Computed values

V6Mo (C2/m), (100) surface, 4.4 Å film / HSE06 hybrid DFT / electronic DOS in a window of about ±0.2 eV centered on the Fermi energy: 0.821 states/eV per atom
SrZnRhSn2 (1 0 0) surface (P4/nmm), t_film = 9.1 Å / r2SCAN meta-GGA / electronic DOS in a window of about ±0.2 eV centered on the Fermi energy: 0.514 states/eV per atom
LaC8 (P6/mmm), (10-11) surface, 12.7 Å film / HSE06 hybrid DFT / electronic DOS in a window of about ±0.2 eV centered on the Fermi energy: 0.142 states/eV per atom
IrNiSi (P4/nmm) / TM / electronic DOS in a window of about ±0.2 eV centered on the Fermi energy: 0.791 states/eV per atom
MgPtAs (1 1 0) surface (F-43m), t_film = 10.7 Å / DFT (PBEsol) / electronic DOS in a window of about ±0.2 eV centered on the Fermi energy: 0.337 states/eV per atom
Sc5PtAu4 (P4/mmm), (110) surface, 4.7 Å film / HSE06 hybrid DFT (remark: doubtful) / electronic DOS in a window of about ±0.2 eV centered on the Fermi energy: 0.698 states/eV per atom
Ti5Sb3 (I4/mcm), (101) surface, 12.0 Å film / MS-B86bl / electronic DOS in a window of about ±0.2 eV centered on the Fermi energy: 0.922 states/eV per atom
Mg6In2Ga (P-62m) / r2SCAN meta-GGA / electronic DOS in a window of about ±0.2 eV centered on the Fermi energy: 0.326 states/eV per atom